We ran DFT-LDA on KMg2InSe2S2 [Fmm2] and found that its ΔEf is -1.05 eV/atom.

When MgCu2SbS4 [I-42m] is calculated with HSE, the ΔEf is -0.53 eV/atom.

When ordered Mg0.5Zn0.5KH3 [Fm-3m] is calculated with RPA@r²SCAN, the ΔEf is -0.22 eV/atom.

When BaGa2H2 [P-3m1] is calculated with r²SCAN, the ΔEf is -0.55 eV/atom.